Q: What does PBE give for PbCu2P2Cl2 [Fmm2]?
A: The density of states within about 0.2 eV of the Fermi level is 0.334 states/eV per atom.

Task: estimate the PBE result for ReSeTe [P63mc] (on the lattice of WSeTe).
Answer: density of states within about 0.2 eV of the Fermi level 0.947 states/eV per atom

Task: estimate the PBEsol result for Ir [Im-3m] (remark: doubtful).
Answer: density of states within about 0.2 eV of the Fermi level 1.763 states/eV per atom

Task: estimate the PBEsol result for CoPtLu2C2 [Pmmm].
Answer: density of states within about 0.2 eV of the Fermi level 0.489 states/eV per atom

Task: estimate the optB88-vdW result for PtIrW2 [Pmm2] (-0.75% biaxial strain in the (100) plane).
Answer: density of states within about 0.2 eV of the Fermi level 0.519 states/eV per atom, mean Fermi velocity 5.107 10⁵ m/s, energy relative to the unstrained cell 3.394 meV/atom and mean in-plane stress, positive in tension -4.886 GPa

Q: What does LDA give for a two-dimensional (2D) nanosheet of VHfSe2Te2?
A: The density of states within about 0.2 eV of the Fermi level is 0.609 states/eV per atom, the spin polarisation near the Fermi level is 74.53 % and the largest spin moment on one atom is 1.310 μB.

Q: What does LDA give for Al2Ga2N3Sb [Pm]?
A: The density of states within about 0.2 eV of the Fermi level is 0.161 states/eV per atom.

Q: What does PBEsol give for GaCdAg4La2 [R-3m]?
A: The density of states within about 0.2 eV of the Fermi level is 0.538 states/eV per atom.

Task: estimate the rev-vdW-DF2 result for NbTiN2 [P4/mmm] (+1% uniaxial strain along [110], other dimensions held).
Answer: density of states within about 0.2 eV of the Fermi level 0.469 states/eV per atom, mean Fermi velocity 7.782 10⁵ m/s, energy relative to the unstrained cell 1.984 meV/atom and uniaxial stress, positive in tension 6.291 GPa

Q: What does LDA give for germanium selenide [P63/mmc]?
A: The density of states within about 0.2 eV of the Fermi level is 0.182 states/eV per atom, the mean Fermi velocity is 6.952 10⁵ m/s and the energy relative to the R3m structure is 84.76 meV/atom.

Q: What does revPBE give for PtScMgSi [P63mc] (-1.5% uniaxial strain along [1-100])?
A: The density of states within about 0.2 eV of the Fermi level is 0.302 states/eV per atom.

Task: estimate the PBE result for PbAgLaSb [P4/nmm].
Answer: density of states within about 0.2 eV of the Fermi level 0.608 states/eV per atom

Task: estimate the AM05 result for ordered Zr0.4Ti0.6N [R-3m].
Answer: density of states within about 0.2 eV of the Fermi level 0.386 states/eV per atom

Q: What does revPBE give for Si2CGe [P-4m2]?
A: The density of states within about 0.2 eV of the Fermi level is 0.203 states/eV per atom and the mean Fermi velocity is 4.718 10⁵ m/s.

Task: estimate the LDA result for MoTiN2 [P63/mmc] (+2% biaxial strain in the (0001) plane).
Answer: density of states within about 0.2 eV of the Fermi level 0.459 states/eV per atom, energy relative to the unstrained cell 16.15 meV/atom and mean in-plane stress, positive in tension 13.17 GPa

Task: estimate the PBEsol result for ordered CrSe0.5Te0.5 [Pmn21] (+2.4% uniaxial strain along [100], other dimensions held).
Answer: density of states within about 0.2 eV of the Fermi level 0.699 states/eV per atom, largest spin moment on one atom 3.317 μB, energy relative to the unstrained cell 3.317 meV/atom and uniaxial stress, positive in tension 2.312 GPa

Task: estimate the PBE result for CrB-type strontium monosilicide [Cmcm].
Answer: density of states within about 0.2 eV of the Fermi level 0.379 states/eV per atom and mean Fermi velocity 3.842 10⁵ m/s

Q: What does RPBE give for O3-NaVS2 [R-3m] (remark: not the ground state)?
A: The density of states within about 0.2 eV of the Fermi level is 1.042 states/eV per atom, the mean Fermi velocity is 0.777 10⁵ m/s, the spin polarisation near the Fermi level is 100 % and the largest spin moment on one atom is 1.729 μB.

Task: estimate the LDA result for WTaSe2Te2 [P3m1] (at 4 GPa).
Answer: density of states within about 0.2 eV of the Fermi level 0.568 states/eV per atom

Q: What does PBEsol give for B2 AgSc [Pm-3m]?
A: The density of states within about 0.2 eV of the Fermi level is 0.843 states/eV per atom, the Drude plasma energy (mean over directions) is 4.976 eV and the resistivity times mean free path, ρλ (mean over directions) is 10.35 10⁻¹⁶ Ω m².

Task: estimate the PBEsol result for HfWO4 [P4/mmm] (+3% biaxial strain in the (110) plane, other dimensions held).
Answer: density of states within about 0.2 eV of the Fermi level 0.826 states/eV per atom, energy relative to the unstrained cell 36.58 meV/atom and mean in-plane stress, positive in tension 18.34 GPa

Q: What does PBE+D3(BJ) give for ScB3N4 [Imm2]?
A: The density of states within about 0.2 eV of the Fermi level is 0.188 states/eV per atom.

Task: estimate the PBEsol result for Al2Ga [I4/mmm] (at 2.5 GPa).
Answer: density of states within about 0.2 eV of the Fermi level 0.386 states/eV per atom

Task: estimate the revPBE result for Li6BSi2 [P-62m] (remark: doubtful).
Answer: density of states within about 0.2 eV of the Fermi level 0.288 states/eV per atom